DFT results

O vacancy decorated with 2 H atoms near the amorphous HfO₂/amorphous InGaZn₄O₇ interface, distance from interface 1 into the amorphous InGaZn₄O₇: 0.6 Å by HSE06 (remark: one site in one model; a nearby site is lower; a lower state of another sort isn't counted; includes a wider rearrangement of the stack; a lower structure may be missing; the passivant doesn't stay bonded at the defect; not checked against measurements) -> energy gained by binding 2 separate interstitial H atoms from 5.8 Å into a-InGaZn₄O₇ (positive if bound), E_F at the top of the a-InGaZn₄O₇ valence band -0.12 eV, binding energy (positive if bound) relative to 2 separate atoms of interstitial H 5.8 Å into the amorphous InGaZn₄O₇, Fermi level at mid-gap of amorphous InGaZn₄O₇ -0.12 eV